Calculated properties

crystal  system  method  remark  total energy difference with respect to the wurtzite phase [meV per formula unit]
beryllium-doped ZnO, hexagonal BN-like polymorph with planarity enforced, 16.7% cation-site doping  stress-free, one quasi-random Zn40Be8O48 cell  DFT-r2SCAN  not checked against measurements  173.0
boron-doped Al₀.₆₇Sc₀.₃₃N, hexagonal BN-like polymorph with planarity enforced, 8.33% cation-site doping  stress-free, one quasi-random Al28Sc16B4N48 cell  DFT (LDA)  not checked against measurements  101.8
zincblende AlN with 12.5% Hf and 4.17% charge-compensating vacancies on the cation sublattice  stress-free, one quasi-random Al40Hf6N48 cell  DFT-r2SCAN  not checked against measurements  90.4
B1-phase GaN with Zn occupying 12.5% and Si occupying 12.5% of cation sites  stress-free, one quasi-random Ga36Zn6Si6N48 cell  DFT (LDA)  the same calculation in r2SCAN+rVV10 missed its lab check  795.8
halite-type AlN with neodymium replacing 8.33% of the host cations  stress-free, one quasi-random Al44Nd4N48 cell  DFT-r2SCAN  the same calculation in r2SCAN+rVV10 missed its lab check  464.9
zinc blende GaN with Sc on 45.8% of the cation sites  stress-free, one quasi-random Ga26Sc22N48 cell  DFT-PBEsol  not checked against measurements  77.4
Lu-substituted Al₀.₇₅Sc₀.₂₅N in the zinc blende structure, with a Lu cation site fraction of 2.08%  stress-free, one quasi-random Al35Sc12LuN48 cell  DFT-r2SCAN  not checked against measurements  105.4
indium-doped Ga₀.₇₅Sc₀.₂₅N, hexagonal BN-like polymorph with planarity enforced, 12.5% cation-site doping  stress-free, one quasi-random Ga30Sc12In6N48 cell  DFT (LDA)  not checked against measurements  234.8
layered hexagonal (held flat) Al0.67Sc0.33N with Si on 12.5% of the cation sites and compensating vacancies on 4.17% of the cation sites  stress-free, one quasi-random Al24Sc16Si6N48 cell  DFT (LDA)  not checked against measurements  77.5
AlN:Hf,C (rock salt, Hf cation fraction 8.33%, C anion fraction 8.33%)  stress-free, one quasi-random Al44Hf4C4N44 cell  DFT (LDA)  the same calculation in r2SCAN+rVV10 missed its lab check  190.9
(Ca, Ta) co-doped layered hexagonal AlN with 8.33% Ca and 4.17% Ta on the cation sites, layers held flat  stress-free, one quasi-random Al42Ca4Ta2N48 cell  r2SCAN+rVV10  not checked against measurements  186.5
zinc blende AlN with Mg on 12.5% of the cation sites and Zr on 12.5% of the cation sites  stress-free, one quasi-random Al36Mg6Zr6N48 cell  DFT-PBEsol  not checked against measurements  52.0